DFT results

According to r2SCAN+D4, rhombohedral BiHgO₃ in #146 has a density of 10.29 g/cm^3 and an energy above the lowest-energy combination of other phases of 84 meV atom⁻¹.
At the rev-vdW-DF2 level, hexagonal NaHF₂ in #194 shows a density of 1.80 g/cm^3 and an energy above the lowest-energy combination of other phases of 261 meV atom⁻¹. When NaHF2 (R-3m) is measured, the density is 2.14 g/cm³.
At the r2SCAN level, trigonal NiPd₂H in #164 shows a density of 10.32 g/cm^3, an energy above the lowest-energy combination of other phases of 90 meV atom⁻¹, a cohesive energy Ec of 3.77 eV per atom and a N(EF) of 0.58 per eV per atom.
At the r2SCAN level, cubic Ba₂CeMoO₆ in #225 shows a density of 6.54 g/cm^3, an energy above the lowest-energy combination of other phases of 15 meV atom⁻¹ and a cohesive energy Ec of 6.09 eV per atom.